Computed values

DFT (PBEsol) predicts that adsorbed atomic N on the (110) surface of RuAl in Pm-3m (unreconstructed, with the step along [1-11], on the vicinal (5 4 -1) surface with terraces 10.9 Å wide, one N per 10.3 Å of step, with N at the step, bonded to 1 Ru of the terrace and 1 Ru of the step's foot) has a Δz above the unrelaxed step-edge atoms of -1.03 angstrom, a lateral distance from the unrelaxed step edge (positive towards the lower terrace) of 2.94 angstrom and a d_min(N-Ru) of 1.82 angstrom.
DFT (PBEsol) gives the Br adatom on the (111) surface of copper in Fm-3m, cubic (stepped (332) slab, no reconstruction, step type: B (close-packed, triangular microfacet), terrace width: 11.7 Å, coverage: 1 Br per 7.6 Å of step, site: fcc hollow at step, Cu coordination: 2 edge + 1 terrace) a Δz above the unrelaxed step-edge atoms of 1.89 angstrom, a lateral distance from the unrelaxed step edge (positive towards the lower terrace) of -0.43 angstrom and a d_min(Br-Cu) of 2.40 angstrom.